{"formula": "TiMnH", "sg": "P4/nmm", "xc": "r2SCAN", "largest atomic magnetic moment [Bohr magnetons]": 3.43, "E(lowest non-FM order) − E(FM) [meV per magnetic atom]": -86}
{"formula": "NiPd2", "sg": "Immm", "case": "(031) surface plane", "xc": "r2SCAN", "surface energy per unit area [J m-2]": 1.4}
{"formula": "ScMo(BO3)2", "sg": "C2/c", "xc": "r2SCAN", "ρ [g/cm^3]": 4.28, "signed distance to the hull of all other phases (positive above) [meV/atom]": 39, "cohesive energy of the solid [eV per atom]": 6.63}
{"formula": "NaSrNbVO6", "sg": "Fdd2", "xc": "PBEsol", "E_form [eV per atom]": -2.7}
{"formula": "Bi3S5", "sg": "C2/m", "xc": "r²SCAN+rVV10", "ρ [g/cm^3]": 6.33, "signed distance to the hull of all other phases (positive above) [meV/atom]": 87, "cohesive energy of the solid [eV per atom]": 3.22, "D(E_F) [per eV per atom]": 0.04}
{"formula": "LuFeBC", "sg": "Pmc21", "xc": "r2SCAN", "shear modulus μ [GPa]": 99, "Young's modulus E [GPa]": 244}
{"formula": "calcium sulfate", "sg": "Cm", "xc": "r2SCAN", "total magnetic moment per atom [μB per atom]": 0.0}
{"formula": "BaMnNi3ZnGaGeAs", "sg": "P4/nmm", "xc": "r2SCAN", "E_form [eV per atom]": -0.5}
{"formula": "PtSe", "sg": "R-3m", "case": "(0001) surface plane", "xc": "LDA", "surface energy per unit area [J m-2]": 0.3}
{"formula": "In3Ti2N5", "sg": "P3", "xc": "r2SCAN", "volume per atom [Å³/atom]": 13}
{"formula": "Be2B2O5", "sg": "P21", "xc": "HSE06", "computed electronic band gap [eV]": 10.0}
{"formula": "FeInGaAlO6", "sg": "P3m1", "xc": "r²SCAN+U", "shear modulus μ [GPa]": 81, "Young's modulus E [GPa]": 216}
{"formula": "Ti7Ge", "sg": "Pnma", "xc": "r2SCAN", "volume per atom [Å³/atom]": 17}
{"formula": "V2Pd4Au3", "sg": "Immm", "case": "u: 4.5, double counting: fixed, bands: pbesol, kelvin: 600", "xc": "PBEsol+DMFT at 600 K with U = 4.5 eV and a fixed double counting", "DMFT magnetic-ion character of the band-edge states (lesser of the two edge values, 0 if there is no gap or a broad band defines it) [%]": 0.00}
{"formula": "ZnNb2Se4", "sg": "Pnnm", "case": "no spin", "xc": "r²SCAN+rVV10", "ρ [g/cm^3]": 6.82, "cohesive energy of the solid [eV per atom]": 4.63}
{"formula": "Ag4RuO5", "sg": "P-1", "xc": "r2SCAN", "computed lowest direct bandgap [eV]": 0.33}
{"formula": "W2RhZn", "sg": "Pmma", "xc": "r2SCAN", "total magnetic moment per atom [μB per atom]": 0.0}
{"formula": "Ti2Mn3Al", "sg": "C2/m", "case": "(021) surface plane", "xc": "r2SCAN", "surface energy per unit area [J m-2]": 1.8}
{"formula": "BaSe2S", "sg": "Cmm2", "case": "(021) surface plane", "xc": "r²SCAN+rVV10", "surface energy per unit area [J m-2]": 0.5}
{"formula": "MoNi2Cu", "sg": "I4/mmm", "xc": "r2SCAN", "volume per atom [Å³/atom]": 12}
{"formula": "VSi4C5", "sg": "I-4", "xc": "PBEsol", "E_form [eV per atom]": 0.0}
{"formula": "LaYTiO5", "sg": "P21/m", "xc": "r2SCAN", "volume per atom [Å³/atom]": 14}
{"formula": "Be13Si3B6C2", "sg": "P1", "xc": "r2SCAN", "shear modulus μ [GPa]": 195, "Young's modulus E [GPa]": 423}
{"formula": "β-tricopper antimonide", "xc": "r²SCAN+rVV10", "volume per atom [Å³/atom]": 14}
{"formula": "Zn2Co3AlS8", "sg": "P-43m", "xc": "r2SCAN", "bulk modulus B_0 [GPa]": 110}
{"formula": "LaSmSiO5", "sg": "P21/c", "xc": "r2SCAN", "volume per atom [Å³/atom]": 14}
{"formula": "CaAg2VO4", "sg": "P-1", "xc": "r²SCAN+U", "volume per atom [Å³/atom]": 14}
{"formula": "V2O5", "sg": "P321", "xc": "GW (G₀W₀@r²SCAN)", "computed electronic band gap [eV]": 4.0, "experiment": "V2O5 (Pmmn): band gap = 2.4 eV"}
{"formula": "CuIn2Ge2N5", "sg": "P1", "xc": "r2SCAN", "computed electronic band gap [eV]": 0.0}
{"formula": "CdZn4O5", "sg": "I-4", "xc": "r2SCAN", "total magnetic moment per atom [μB per atom]": 0.0}
{"formula": "Mo2Sb3P2", "sg": "C2/m", "xc": "r²SCAN+rVV10", "total magnetic moment per atom [μB per atom]": 0.0}
{"formula": "Ru2O5", "sg": "Pnma", "xc": "r2SCAN", "E_form [eV per atom]": -1.0}